DFT results

Calculations on the second intermediate in the aqueous cleavage of the Si-O bond of Si(OSiH3)3-OH (a cluster model of SiO2) by HF2⁻ with NH4⁺ (3 further explicit waters, etchant at 1 mol/L, its parts already together, associative path; at this point: adduct) with B3LYP-D4/C-PCM yield an internuclear distance of the scissile Si–O bond to the leaving group of 1.835 Å, a length of the new Si-F bond of 1.736 Å and a bond angle between the newly attached and departing groups of 178 °.

With DFT-HSE06, we obtain for interstitial O in amorphous InGaZnO4 of low density (5.53 g/cm³) (at a site where it rests at charge 0 as a peroxide ion, with O bonded to Ga at 1.87 Å, Zn at 1.95 Å, and O bonded to Zn at 1.96 Å, Zn at 2.19 Å) (remark: a learned potential made the glass; not checked against measurements, and a related check on crystals missed; a single hole may be bound too weakly; one site in one model) an E<sub>c</sub> − ε(-1/-2) of 0.93 eV and an ε(-1/-2) − E<sub>v</sub> of 1.68 eV.

With PBEsol on HSE06 geometries, we obtain for a Sn–C defect pair (SnSi–CSi) in α-quartz SiO<sub>2</sub> (P3<sub>2</sub>21) (charge +1, spin 1/2, about C1 symmetry, nucleus: Si with 4 O at 1.61 to 1.62 Å, 4.16 Å from the atom with the most spin) (remark: the isotropic part lacks core polarization) an isotropic part of the ²⁹Si hyperfine tensor of -0.53 MHz and an anisotropic ²⁹Si hyperfine constant b (A∥ = a + 2b) of -0.39 MHz.

With r²SCAN ΔSCF on r²SCAN+rVV10 geometries, we obtain for a C atom (in C6H18HfN3; bonded to 3 H and N; one of 6 alike) of the adsorbed product of the step O-H* + Hf(NMe2)4 → O-Hf(NMe2)3* + HNMe2 on HfO<sub>2</sub>(001) (monoclinic, hydroxylated, bridging OH at 7.6 nm⁻²) (areal coverage of 0.95 per square nanometer) (remark: not checked against measurements; the product may have lower forms) a core-level shift (CLS) of C 1s referenced to the C atom with 3 H and one N as nearest neighbors in an isolated Hf(NMe2)4 molecule of -0.53 eV, an initial-state component of the C 1s XPS chemical shift with respect to C bonded to 3 H and N in gaseous tetrakis(dimethylamido)hafnium of 0.38 eV and a core-hole screening contribution to the C 1s core-level shift with respect to C bound to 3 H and N in gas-phase TDMAH of -0.91 eV.